Simulation summary

HSE predicts that the ordered ZrIn0.5Al0.5(110) surface (P4/mmm) (6.5 Å film) (remark: doubtful: it includes the strain energy of another functional's geometry) has a surface energy of 1.53 J/m2.
LDA gives the neutral point defect H_i in InGa5Al2N8 (indium gallium aluminum nitride) (C222) (32-atom cell) a calculated widest band gap in the vicinity of the Fermi level of 1.787 eV and a calculated E_gap (HOMO-LUMO) of 0.000 eV.
r²SCAN-L gives a nanosheet of ZrTeHI (R3m) (1 layer) (remark: doubtful) an ionization energy of 4.48 eV.
r²SCAN+D3(BJ)-ATM predicts that the point defect Zr_Sr in SrCaGe (strontium calcium germanide) (P31m) (1 in 9) has a calculated E_gap (HOMO-LUMO) of 0.000 eV.
r²SCAN+rVV10 predicts that N substituting for C (site 3 of 8) in Ti3Si5C8 (Pm) (1 in 16) (remark: doubtful: it includes the strain energy of another functional's geometry) has a substitutional energy of -2.18 eV.
OFR2 predicts that Zr3HfC2N2 (Pmm2) has a density of electronic states g(E) within roughly 0.4 eV on either side of the Fermi level of 0.238 states/eV per atom.
rVV10 predicts that Cl substituting for Se (site 1 of 9) in Hf3Zr2SSe9 (P3m1) (1 in 36) has a substitutional energy of -0.88 eV.
r²SCAN gives the (11-20) surface of InAl3P2Sb2 (R3m) (10.5 Å film) a calculated smallest direct gap of 1.339 eV.
optB88-vdW gives a neutral K vacancy in KTlTeSe4 (Cm) (28-atom cell, from the pure elements) (remark: doubtful: it includes the strain energy of another functional's geometry) a defect formation enthalpy ΔHf of 3.19 eV.
GGA-PBEsol predicts that Ca2Au3Zn4Al (C222) has a unit cell dimension a of 5.765 angstrom, a cell parameter along the b axis of 5.783 angstrom and a c lattice constant of 11.47 angstrom.
HSE03 predicts that the (100) surface plane of URh2Ge2 (uranium rhodium germanide) (P4/nmm) (4.1 Å film) (remark: not the ground state) has a density of electronic states g(E) within roughly 0.2 eV on either side of the Fermi level of 0.307 states/eV per atom, a spin polarization near EF of 8.46 % and a largest atomic spin magnetic moment of 1.939 μ_B.
PET-MAD-S 1.6 (machine-learned potential) gives In2TlRbI3Cl (Pm) a formation energy of -1.05 eV per atom.